DFT results

DFT-PBE run on sodium lanthanum oxide [I4₁/amd, #141] (remark: without LO-TO splitting) finished: highest phonon wavenumber at q = 0 (without LO–TO splitting) = 365 1/cm